Simulation summary

gas-phase dissociation TaCl4(OtBu) → TaCl3(OtBu) + Cl; B2GP-PLYP-D3(BJ)//ωB97X-D3(BJ) (remark: not checked against measurements); dissociation energy at 0 K 4.04 eV
extra Li atom in phosphosilicate glass with one P to eight Si, charge +1, mean over cells; DFT (r2SCAN) (remark: the glass is a bond-switching model); atoms-in-molecules charge of Li in the pre-migration state 0.93 e; net magnetic moment (spin) before the hop 0 μ_B; nearest-neighbour distance of Li in the initial state of migration 1.82 Å; deformation energy of the glass, initial site of the hop 0.43 eV
aqueous-phase Si–N bond breaking by HF in silicon nitride modeled by the Si(NHSiH3)(NH2)2-NH2 cluster, 3 further explicit waters, etchant at 1 mol/L, an alternative to the lowest path found, associative path; DLPNO-CCSD(T)/CBS//B3LYP-D4 plus ωB97M-V/SMD solvation (remark: this method missed its lab check; ωB97M-V's Si-N barriers are far below those from measured etch rates); Gibbs energy of activation at 25 °C taken as the largest increase from the reactants or any preceding minimum 21.0 kJ mol⁻¹
otherwise hydrogen-covered silicon (110) face, band of the bend of SiH bonded to three Si (4 modes per cell) at the reacting site before the step SiH2Cl2(g) → SiH2Cl* + Cl* (at two bonded surface atoms (bare Ge and bare Ge)), 1.3 nm² cell; r2SCAN+rVV10; minimum harmonic wavenumber among the band's modes 618 cm⁻¹; upper end of the band's harmonic frequency range 635 cm⁻¹